DFT results

At the r2SCAN with HSE06 band edges level, substitutional chromium on the tantalum site in B-tantalum pentoxide (space group #15) (under the most favourable growth conditions for the dopant, Δμ_Cr = -4.58 eV and Δμ_Ta = -8.07 eV relative to the elemental phases) (remark: not checked against measurements) shows a formation energy E_f of the defect with charge +1 for a Fermi level at the top of the valence band of 0.19 eV, a formation energy E_f of the defect with charge 0 for a Fermi level at the top of the valence band of 1.78 eV, a formation energy E_f of the defect with charge -1 for a Fermi level at the top of the valence band of 3.81 eV and a formation energy E_f of the defect with charge -2 for a Fermi level at the top of the valence band of 6.07 eV.